Simulation summary

HSE06 gives C on Si's site near the interface of SiO2 on 4H-SiC(1-100) (1.3 Å into the 4H-SiC from interface 2, at a site bonded to 3 C + 1 O) (remark: one site in one model; one charge is only metastable; this method missed its lab check) a thermodynamic charge-state transition energy (0/-1) measured from the valence band top of amorphous SiO2 of 6.54 eV, an E_C − E_t (0/-1, a-SiO2) of 0.93 eV, a thermodynamic charge-state transition energy (0/-2) measured from the valence band top of 4H-SiC of 3.75 eV, a depth of the 0/-2 charge transition level below the conduction band edge of 4H-SiC of -0.61 eV, a thermodynamic charge-state transition energy (0/-2) measured from the valence band top of amorphous SiO2 of 6.24 eV and an E_C − E_t (0/-2, a-SiO2) of 1.23 eV.